Simulation summary

Crystal; Space group; System; experiment; Method; Remark; Result
Ta2O5 (ditantalum pentoxide); Cmmm, orthorhombic; -0.8% uniaxial strain parallel to [100]; -; DFT (r2SCAN); doubtful; conduction-band effective mass 0.43 m0
B2Al5As5Sb2; R3m, rhombohedral; -; -; PET-OMAD-S (machine-learned potential); -; minimum optical phonon frequency ω_min at the Γ point (imaginary modes negative) 35.61 1/cm
fcc aluminium; -; -; transverse speed of sound 3.13 km/s, Debye temperature 394 K (fcc); DFT (r2SCAN); -; "S-wave velocity of the polycrystalline material 3.838 km/s; Debye temperature from elastic constants 508.2 K"
Cs2HgS; Fm-3m; -; -; DFT (r2SCAN); -; formation energy from the elements -0.86 eV atom⁻¹
TlPbI3; Cmcm; +4.5% shear strain between [001] and [100]; unstrained TlPbI3 (Cmcm): band gap 2.3 eV (indirect); DFT (r2SCAN); -; computed bandgap 2.53 eV
SnGeTi2O8; P3, trigonal; -; -; PBEsol+U; -; conduction-band effective mass 1.70 m0
Ru4Cu3Al3; C2/m; +1.5% biaxial strain in the (001) plane; -; DFT (LDA); -; density of states N(E) averaged over approximately E_F ± 0.2 eV 0.829 states/eV per atom
GeNbCSn; Pmm2; -; -; MACE-MPA-0 (machine-learned potential); "doubtful: it relaxed to a cell whose proportions differ from the given one's by over 8%; without LO-TO splitting"; top zone-centre optical mode 437 1/cm
LaH2F; P6/mmm, hexagonal; +0.8% uniaxial strain parallel to [11-20]; -; SevenNet-0 (machine-learned potential); -; "strain energy per atom 0.336 meV per atom; uniaxial stress σ (positive in tension) 0.765 GPa"
InBPAs; Pmm2, orthorhombic; -; -; DFT (PBE); -; cell volume per atom 19.4 Å3/atom
CuGaS2 (copper thiogallate); Fdd2, orthorhombic; -; CuGaS2 (chalcopyrite, I-42d): density 4.38 g/cm³ (298 K); DFT (r2SCAN); -; "a-axis lattice constant 7.519 Å; unit-cell edge length b 7.526 Å; unit-cell parameter c 10.51 Å; calculated density 4.407 g/cm³; average distance from each atom to its closest neighbor 2.293 Å"
AgSnCu2; P-6m2, hexagonal; -; -; PET-OMat-S (machine-learned potential); without LO-TO splitting; top zone-centre optical mode 229 1/cm
cubic sodium metatantalate; Pm-3m, cubic; -; -; DFT (LDA); without LO-TO splitting; top zone-centre optical mode 613 1/cm
TiZr2HfO8; C222, orthorhombic; applied [010]–[100] shear of +4.5%; -; DFT (PBEsol); -; "average distance from each atom to its closest neighbor 2.006 Å; shortest Hf–neighbor distance in the first coordination shell 2.066 Å; longest Hf bond length in the first coordination shell 2.075 Å"
ZnGeN2 (zinc germanium dinitride); P-6m2, hexagonal; under an applied pressure of 3 GPa; -; PBE+D3(BJ); -; (V − V_0)/V_0 -3.800 %
cubic perovskite rubidium tribromoplumbate; -; -; -; DFT (PBEsol); -; "calculated density 4.369 g/cm³; average distance from each atom to its closest neighbor 3.179 Å; a-axis lattice constant 5.871 Å; average distance from the Rb site to its 12 nearest neighbors 4.151 Å"